DFT results

OFR2 run on Al₆PdLa₂ in No. 164 finished: density of states within about 0.2 eV of the Fermi level = 0.594 states/eV per atom
r2SCAN run on MgSc2SeSTe2 in P1, on the lattice of MgIn2SeSTe2 (remark: without LO-TO splitting) finished: top optical phonon = 336 cm-1
SevenNet-l3i5 (machine-learned potential) run on zinc-blende BeSe in F-43m, -2.4% biaxial strain in the (111) plane finished: lowest optical phonon at the zone centre (negative if imaginary) = 486.7 cm⁻¹
PBEsol run on NbMoGe2Si2 in Amm2 finished: lowest optical phonon at the zone centre (negative if imaginary) = 141.4 cm⁻¹
PET-OMat-S (machine-learned potential) run on V3Mo3Al2C4 in P-3m1 finished: volume = 12 Å³/atom
SCAN run on AlNaRbCsH₆ in No. 216, (001)-plane biaxial strain: -0.5% finished: energy relative to the unstrained cell = 0.218 meV/atom, mean in-plane stress, positive in tension = -0.251 GPa
revTPSS run on Ga₂PtBa in No. 166 (remark: doubtful: it includes the strain energy of another functional's geometry) finished: energy of formation = -0.7 eV/atom
r2SCAN+D3(BJ) run on rhombohedral tungsten disulphide, +0.5% axial strain in the [11-20] direction finished: lattice constant a = 3.172 Å, lattice constant c = 18.54 Å, density = 7.623 g/cm³, mean distance to the nearest neighbour = 2.404 Å, shortest distance from W to its first shell of neighbours = 2.403 Å, longest distance from W to its first shell of neighbours = 2.408 Å; vs expt.: unstrained WS2 (3R, R3m): a = 3.16, c = 18.45 Å, density = 7.73 g/cm³
r2SCAN+SOC run on Sn₃Mo₄Sc₄Ge in No. 107 finished: volume = 20 Å³/atom
MGGAC run on 1T-VSe2 in P-3m1, +2% uniaxial strain along [0001] finished: density of states within about 0.2 eV of the Fermi level = 0.517 states/eV per atom, mean Fermi velocity = 1.937 10⁵ m/s, spin polarisation near the Fermi level = 84.88 %, largest spin moment on one atom = 1.383 μB
r2SCAN+D3(BJ) run on Al₂CuSe₃I in No. 8, pressurized to 4 GPa finished: mean electronic relative permittivity = 6.037, long-wavelength refractive index (mean over directions) = 2.457
PBEsol run on AlHg₂CuSe₄ in No. 82 (remark: without LO-TO splitting) finished: top optical phonon = 346 cm-1
PBEsol run on zinc silicate (Zn₂SiO₄) in No. 121 finished: energy of formation = -2.1 eV/atom; vs expt.: Zn2SiO4 (willemite, R-3): formation enthalpy = -1644 kJ/mol, or -2.434 eV/atom (298 K)
r2SCAN+D3(BJ) run on C2BiO3 in C2/m, -1.6% biaxial strain in the (100) plane finished: lowest optical phonon at the zone centre (negative if imaginary) = 40.07 cm⁻¹
PET-MAD-S 1.6 (machine-learned potential) run on WCd₂MgN₄ in No. 121 finished: elastic constant C44 = 59.00 GPa, Poisson's ratio (Hill average) = 0.325, longitudinal speed of sound in a polycrystal = 5.124 km/s, transverse speed of sound in a polycrystal = 2.608 km/s, elastic Debye temperature = 356.8 K
PBEsol run on Cu₃Pt₂Y in No. 44 finished: volume = 15 Å³/atom
vdW-DF3-opt2 run on Ti2Pb in Cmcm finished: density of states within about 0.4 eV of the Fermi level = 1.077 states/eV per atom
PBEsol run on Rb2NaIrCl6 in I4/m finished: shear modulus (Hill average) = 7.06 GPa, Young's modulus (Hill average) = 19.30 GPa, elastic constant C11 = 37.44 GPa, elastic constant C12 = 18.88 GPa, elastic constant C13 = 17.30 GPa
optB86b-vdW run on KGeO₆I in No. 149, +2.4% axial strain in the [1-100] direction finished: volume = 15 Å³/atom
r2SCAN run on Hf₂CdCaO₆ in No. 44 finished: static permittivity = 34
PBEsol run on TlNi₆Ta in No. 123 finished: density of states within about 0.2 eV of the Fermi level = 0.196 states/eV per atom, shear modulus (Hill average) = 94.18 GPa, Young's modulus (Hill average) = 244.5 GPa, elastic constant C11 = 300.6 GPa, elastic constant C12 = 159.1 GPa, elastic constant C13 = 153.4 GPa
r2SCAN run on Zr₂CSi in No. 26 finished: volume = 15 Å³/atom
PBEsol+DMFT run on FeVSb in No. 194 finished: largest lasting moment of a d shell in the paramagnet = 0.655 μB, largest instantaneous moment of a d shell = 2.018 μB, mass enhancement of the quasiparticles = 1.688
v2-sregTM run on magnesium orthogermanate (Mg₂GeO₄) in No. 164 finished: hole mass (harmonic mean over directions) = 7.684 m_e
PET-OMAD-S+D3(BJ) (machine-learned potential) run on Si2SeS3 in C2 finished: shear modulus (Hill average) = 20.50 GPa, Young's modulus (Hill average) = 50.08 GPa, highest zone-centre vibration of the computed cell = 540.1 cm⁻¹, energy of mixing from SiS2 and SiSe2 in the I-42d structure = 5.955 meV/atom, Poisson's ratio (Hill average) = 0.221, longitudinal speed of sound in a polycrystal = 4.341 km/s
PBEsol run on Zn₃S₂Te in No. 44 finished: bulk modulus = 67 GPa
SCAN run on Ta₂Hf in No. 187 finished: theoretical band gap = 0.0 eV
r2SCAN run on NiFe₂W in No. 139 finished: theoretical band gap = 0.0 eV
PBEsol run on BaCaGe4S10 in P1 finished: volume = 22 Å³/atom
PBEsol run on Nb6C2ON3 in Cm, +1.2% biaxial strain in the (001) plane finished: volume = 12 Å³/atom
MACE-MPA-0+D3(BJ) (machine-learned potential) run on ZnPdLa₂O₆ in No. 148 finished: bulk modulus = 156 GPa
r2SCAN+SOC run on AlCu₂Ir in No. 10 finished: density of states within about 0.2 eV of the Fermi level = 0.361 states/eV per atom, mean Fermi velocity = 5.966 10⁵ m/s